compound & system & method & remark & minimum adsorbate–surface Si–Mo distance [angstrom] & minimum adsorbate–surface H–Mo distance [angstrom] & maximum Si–H bond distance in the adsorbate [angstrom] \\
\hline
SiH$_{3}$ on F/Mo(110) at an F precoverage of 10.7 atoms/nm² & cell cross-section 1.12 nm^2 & rev-vdW-DF2 & the layer rearranges into a higher form than its reference, and a lower one may exist; an adsorbed state may be short-lived; the layer has a lower arrangement that the search missed & 2.48 & 1.83 & 1.74 \\